Computed values

## rubidium potassium zinc antimonide (RbKZn$_2$Sb$_2$) (space group P$\bar{3}$m1, trigonal)
PBEsol results
remark: doubtful
static dielectric constant: 18.6